Simulation summary

crystal & space group & theory & result \\
\hline
hexagonal HoRh$_{6}$GeSi$_{3}$ & P-6m2 & r2SCAN & theoretical density 9.72 g/cm³; decomposition energy (negative if stable) 28 meV atom⁻¹; electronic density of states at the Fermi level N(E$_{F}$) 0.32 per eV per atom \\
monoclinic Ti$_{6}$TaRe$_{2}$ & C2/m & r2SCAN & theoretical density 9.43 g/cm³; decomposition energy (negative if stable) 4 meV atom⁻¹; cohesive energy (E$_{coh}$) 5.88 eV atom⁻¹; electronic density of states at the Fermi level N(E$_{F}$) 1.14 per eV per atom \\
tetragonal SrPdIn$_{6}$ & P4/mmm & r2SCAN & theoretical density 7.06 g/cm³; decomposition energy (negative if stable) 5 meV atom⁻¹; cohesive energy (E$_{coh}$) 2.97 eV atom⁻¹; electronic density of states at the Fermi level N(E$_{F}$) 0.31 per eV per atom \\
orthorhombic BaLaCuS$_{3}$ & Pnma & r²SCAN+rVV10 & theoretical density 5.15 g/cm³; decomposition energy (negative if stable) -57 meV atom⁻¹; cohesive energy (E$_{coh}$) 5.32 eV atom⁻¹ \\
triclinic In$_{3}$AsSe$_{6}$ & P-1 & r²SCAN+rVV10 & theoretical density 5.44 g/cm³; decomposition energy (negative if stable) 35 meV atom⁻¹; cohesive energy (E$_{coh}$) 3.23 eV atom⁻¹ \\
Nd4As3S & I4/mmm & r²SCAN+rVV10 & theoretical density 6.59 g/cm³; decomposition energy (negative if stable) 0 meV atom⁻¹; electronic density of states at the Fermi level N(E$_{F}$) 0.22 per eV per atom \\
orthorhombic Ta$_{4}$MoS$_{10}$ & Cmcm & r²SCAN+rVV10 & theoretical density 6.59 g/cm³; decomposition energy (negative if stable) -3 meV atom⁻¹; cohesive energy (E$_{coh}$) 5.84 eV atom⁻¹; electronic density of states at the Fermi level N(E$_{F}$) 0.23 per eV per atom \\
NiGa7Al24N32 & Cm & r2SCAN & theoretical density 4.01 g/cm³; decomposition energy (negative if stable) 31 meV atom⁻¹; cohesive energy (E$_{coh}$) 5.46 eV atom⁻¹ \\
Co2CuSnGe & Pmma & PBEsol & theoretical density 9.06 g/cm³; decomposition energy (negative if stable) 39 meV atom⁻¹; electronic density of states at the Fermi level N(E$_{F}$) 0.61 per eV per atom \\
trigonal Ca$_{7}$LaAg$_{16}$Te$_{16}$ & P-3m1 & HSEsol & theoretical density 6.46 g/cm³; decomposition energy (negative if stable) 42 meV atom⁻¹ \\
TiV2Si6 & C222 & r2SCAN & theoretical density 4.53 g/cm³; decomposition energy (negative if stable) 13 meV atom⁻¹; cohesive energy (E$_{coh}$) 5.15 eV atom⁻¹; electronic density of states at the Fermi level N(E$_{F}$) 0.32 per eV per atom \\
monoclinic SnIr$_{2}$O$_{6}$ & C2/m & r²SCAN+rVV10 & theoretical density 10.11 g/cm³; decomposition energy (negative if stable) 161 meV atom⁻¹; cohesive energy (E$_{coh}$) 5.12 eV atom⁻¹ \\